Q: What does HLE17 give for the (001) surface of Ca3InGa (Cmcm) (5.3 Å film)?
A: The WF is 3.22 eV.